crystal, space group, system, method, remark, surface energy [J/m2]
YTlSeTe, P-6m2, "(11-20) surface, 6.3 Å film", hybrid DFT (HSE06), -, 0.51
Ag7In3, "C2/m, #12", "(100) facet, 14.6 Å thick", SevenNet-l3i5 (machine-learned potential), -, 0.58
SrCrO4, I41/a, "(001) surface, 12.3 Å film", MACE-MPA-0 (machine-learned potential), -, 0.39
Zr4Co, "Ibam, #72", "(010) facet, 12.6 Å thick", HSE12s, doubtful: it includes the strain energy of another functional's geometry, 1.63